Calculated properties

Crystal & Space group & System & Functional & Remark & Result & measured \\
\hline
β-Si3N4(0001) surface with 6.0 NH2/nm² and 6.0 NH/nm² & - & reaction N-HfCl3* + NH3 + NH3 → N-HfCl2(NH2)* + NH3·HCl (co-reactant's ligand exchange; following N-H* + HfCl4 → N-HfCl3* + HCl; the grafted Hf is bonded to one N and three NH2 of the surface), 1.50 nm² supercell & transition-state theory on ωB97M-V//r²SCAN+rVV10 & r2SCAN+rVV10 missed its lab check on barriers; the products lie above the transition state & log₁₀ of the first-order rate constant for reaction from the adsorbed state, in s⁻¹, at 100 °C 1.5; log₁₀ of the first-order rate constant for reaction from the adsorbed state, in s⁻¹, at 200 °C 3.4; log₁₀ of the first-order rate constant for reaction from the adsorbed state, in s⁻¹, at 300 °C 4.6; log₁₀ of the first-order rate constant for reaction from the adsorbed state, in s⁻¹, at 400 °C 5.4 & - \\
elemental silicon (Si) & - & divacancy (V2), net magnetization 1 μB (q = -1), 0 μB (q = -2) & HSE & the spin is unsure; may be a broken-symmetry spin state; such energies were too low in their lab check & vertical optical transition energy for electron ionization at q = -2 0.35 eV; Eem for hole capture at q = -2 (vertical, if radiative) 0.79 eV & - \\
gallium mononitride (GaN) & - & antisite nitrogen on the gallium sublattice, charge +3, spin 1/2, about Cs symmetry, nucleus: N with 4 Ga at 1.93 to 1.96 Å, 2.98 Å from the atom with the most spin, mean of 2 alike & r²SCAN on HSE06 geometries & - & e²Qq/h (¹⁴N) 0.21 MHz; spin density integrated over the atom's Voronoi cell 0.048 electrons & - \\
layer of (001)-oriented m-HfO2 with an amorphous SiO2 underlayer & - & Hf atom (bonded to 2 H at 2.02 Å and 6 O at 2.10 to 2.40 Å; bonded to the added H; 1.4 Å into the monoclinic HfO2 from the interface) at an O vacancy with added 2 H (charge 0; 1.2 Å into the monoclinic HfO2 from the interface) in a stack & HSE06 ΔSCF & atoms' shifts narrowly missed their lab check; one small model of the interface; the frozen core made Hf's shifts 21% too large in test molecules & Hf 4f XPS chemical shift from the mean line inside the monoclinic HfO2 layer of the defect-free stack 0.57 eV & - \\
gaseous WCl3Br⁻ & - & quartet, anion of: bromotrichlorotungsten & ωB97X-D3(BJ) & - & ZPE 0.101 eV; lowest harmonic vibrational wavenumber 20 1/cm; highest harmonic frequency 353 1/cm & - \\
amorphous In-Ga-Zn oxide (In:Ga:Zn = 3:1:2) & - & O atom (bonded to 2 In, 1 Ga and 1 Zn at 1.96 to 2.26 Å), defect-free, quenched sample 6 & LAK on r²SCAN geometries & such values missed their lab check; a learned potential made the glass & ¹⁷O quadrupolar coupling constant C_Q -2.02 MHz & - \\
magnesium–strontium neutral-atom pair in isolation & - & lowest-energy state found, classical scattering from the repulsive branch, Sr incident on Mg at rest, as a function of laboratory energy & scalar-relativistic r²SCAN & not checked against measurements & nuclear stopping cross section per target atom at a projectile energy of 461 eV 595 eV Å²; nuclear stopping cross section per target atom at a projectile energy of 1382 eV 952 eV Å²; nuclear stopping cross section per target atom at a projectile energy of 4605 eV 1540 eV Å²; nuclear stopping cross section per target atom at a projectile energy of 13815 eV 2110 eV Å² & - \\
NH* → H* + N* on the Si-terminated IrSi(011) surface (b < a < c setting) & - & - & r²SCAN+rVV10//rev-vdW-DF2 & the same calculation in rev-vdW-DF2 missed its lab check & activation energy from the adsorbed reactant 1.61 eV & - \\
gaseous InH3(NMe3) & - & - & PBE0-D3(BJ) & - & dipole moment 4.31 D; HOMO level -7.30 eV; calculated HOMO-LUMO energy gap 6.86 eV; zero-point vibrational energy 369.7 kJ mol⁻¹; S° at T = 298 K 374 J/(mol K); calculated harmonic wavenumber of the strongest IR absorption band 1749 1/cm & - \\
Co(CO)3 on Al/Co-terminated CoAl(110) & - & - & rev-vdW-DF2 & - & nearest-neighbour Co_ads–Al_surf distance 2.39 Å; minimum Co-Co bond length between adsorbate and surface 2.40 Å; nearest-neighbour C_ads–Co_surf distance 1.90 Å; longest Co-C bond length in the adsorbate 1.88 Å; longest C-O bond length in the adsorbate 1.19 Å & - \\
anatase titanium(IV) oxide & - & aluminum interstitial & DD-RSH-CAM & a lower state may be missing; this method missed its lab check on levels & E_ZPL (hole capture, initial charge +2) 4.46 eV; relaxation energy for hole capture in charge state +2 1.09 eV; average vibrational quantum for hole capture by a center of charge +2 93 meV; lower bound to the Huang-Rhys S factor for hole capture at a centre in charge state +2 11.7; classical barrier for nonradiative hole capture in charge state +2 2.62 eV; emission maximum assuming radiative hole capture by a center of charge +2 3.38 eV & - \\
gaseous (tert-butylimido)tris(diethylamido)niobium (Nb(NtBu)(NEt2)3) & - & Nb atom (bonded to 4 N), in the isolated-molecule limit & r²SCAN ΔSCF on r²SCAN+rVV10 geometries & its lab check passed, but lacked some of these elements; its calibration, in a metal, may not carry over; less sure for a transition metal in a compound & niobium 3d5/2 ionisation energy referred to the vacuum level and calibrated against one measured line 209.71 eV & - \\
Mo replacing Si at the (011) twin boundary of C54-type TiSi2 & - & 0.88 nm⁻² solute, setting a < b < c & RPBE & not checked against measurements & segregation energy at the most favourable site relative to the corresponding bulk TiSi2 site, negative if bound -0.37 eV & - \\
a-InGaZnO (In:Ga:Zn = 1:1:2) & - & O atom (of a hydroxyl; neighbours Ga at 1.90 Å (which has 4 O), Zn at 2.07 Å (5 O); H at 0.978 Å; 0.98 Å from the defect) at interstitial H (charge +1; as a hydroxyl; nearest metals Ga at 2.4 Å, Zn at 2.6 Å, Zn at 2.8 Å, Ga at 2.8 Å and In at 3.0 Å) & r²SCAN & such values missed their lab check; a learned potential made the glass & ¹⁷O quadrupolar coupling constant C_Q -5.66 MHz; electric field gradient asymmetry parameter 0.82 & - \\
am-Ga2O3 & - & O atom (bonded to 3 Ga; 2.41 Å from the defect) at interstitial H (charge -1; as a hydroxyl; nearest metals Ga at 2.4 Å, Ga at 2.4 Å, Ga at 2.8 Å, Ga at 3.0 Å and Ga at 3.3 Å) & r²SCAN & not checked against measurements; a learned potential made the glass; metals trap two of the electrons, and in HSE06 such forms are almost never as stable as charge +1; includes a lasting rearrangement of the glass; without the cell's charged background, about 0.2 eV higher per unit of positive charge; with the core hole its sign may differ & ΔEB(O 1s, initial state) with respect to the pristine-film O average 0.05 eV; change in the atom's initial-state O 1s binding energy on introducing the defect -0.30 eV & - \\
tungsten monocarbide (WC) & P-6m2 & copper substitutional on carbon & PBEsol on r²SCAN geometries & not checked against measurements & solution energy of Cu relative to bulk Cu and diamond 6.39 eV & - \\
amorphous In-Ga-Zn oxide (In:Ga:Zn = 1:3:2) & - & O atom (bonded to 2 Ga and 1 Zn; 3.44 Å from the defect) at interstitial H (charge -1; as H on metal; nearest metals Ga at 1.5 Å, Zn at 2.6 Å, Ga at 3.0 Å, Ga at 3.0 Å and Ga at 3.1 Å) & LAK on r²SCAN geometries & such values missed their lab check; a learned potential made the glass; usually not the lowest form at this charge & ¹⁷O quadrupolar coupling constant C_Q 4.68 MHz & - \\
(CH3)3CN-covered Si-terminated (10-11) surface of hexagonal MoSi2 & - & supercell area of 1.07 nm² & r²SCAN+rVV10//rev-vdW-DF2 & not checked against measurements; the surface itself rearranges; a forced packing, past saturation; may be far too high, as forms that rebuild the surface were set aside & average formation energy per adsorbate at a coverage of 5.6 nm⁻², relative to gas-phase CH4, NH3 and H2 4.12 eV & - \\
nickel monosilicide (NiSi) & Pnma & (001) surface plane, outer planes as cut: Si/Si/Ni/Ni at depths of 0.0/0.9/1.5/2.2 Å, axes: 5.2 × 3.4 × 5.6 Å & r²SCAN+rVV10//rev-vdW-DF2 & not checked against measurements & work function 4.95 eV & NiSi (Pnma): work function 4.82 eV \\
indium gallium zinc oxide (InGaZnO4) & P2/m & oxygen self-interstitial, row-ordered Ga/Zn, charge state 0, C1 symmetry (close to Cs) & RPBE at r²SCAN's lattice & - & oxygen–oxygen bond distance in the defect centre 1.458 Å & - \\
amorphous Si36N22C28H54 (SiCN:H, [H] = 39 at.%) & - & reaction Si-N + H2O → Si-OH + H-N of one molecule with one Si-N bond, one 1.77 Å Si–N linkage selected for low TS energy, attack at the Si center bearing 2 N and 2 C, leaving N carrying 1 H and 2 Si at 116° and 118° to the linkage & PBE0-D3(BJ) on r²SCAN+rVV10 geometries & the same calculation in r2SCAN+rVV10 missed its lab check on reaction energies; the glass is a bond-switching model & overall reaction energy from the free gas molecule and guest-free glass to the product (negative if downhill) -1.00 eV & - \\
ZrO2 in the polar orthorhombic Pca2_1 structure with Y replacing 6.25% of the cations and O vacancies on 1.56% (compensating) and 3.12% (uncompensated) of the O sites & - & zero stress, single Zr30Y2O61 SQS, lowest-energy unconstrained switching path found, 32 f.u. reversed & HSE06 on r²SCAN+rVV10 geometries & not checked against measurements; the saddle is unconfirmed; a path that begins at a vacancy wasn't tried & polarisation switching barrier 43.2 meV per formula unit & - \\
PH3⁺ + Mo(CO) + 2e⁻ fragmentation channel of gas-phase Mo(CO)(PH3) under electron impact & - & - & CCSD(T)//ωB97X-D3(BJ) & not checked against measurements; some of this molecule's thresholds have a large triples correction; a ground state's spin is unsure; the neutral has a lower form & thermochemical threshold at 0 K 10.98 eV & - \\
F-doped rutile TiO2 with 4 F replacing O and 1 Ti vacancy per 16 formula units & - & stress-free P1 phase, most stable arrangement tested, ideal rutile frame with a ≤ b, single-domain state at fixed strain and 0 K & r²SCAN+rVV10 with PBEsol's Born charges and ε∞ & this method missed its lab check; the cell is polar, so this may be a frozen ferroelectric's response; undoped rutile TiO2 comes out much too soft & mean static relative permittivity 183; static κ along the a axis 153; static permittivity εb 156; static k value in the c direction 239 & - \\